* Pd5Hf [Cmmm], on the lattice of Pd5Zn: HSE (remark: without LO-TO splitting) top optical phonon 229 cm⁻¹
* Ga<sub>4</sub>As<sub>2</sub>BiP [I-4], +0.8% biaxial strain in the (110) plane: r²SCAN (remark: without LO-TO splitting) top optical phonon 325 cm⁻¹